Calculated properties

Compound  Space group  Functional  Real part of the dielectric function at 633 nm  Imaginary part of the relative permittivity at 633 nm
Sr₂PbGe₂  Cmmm  r2SCAN meta-GGA  1.3  12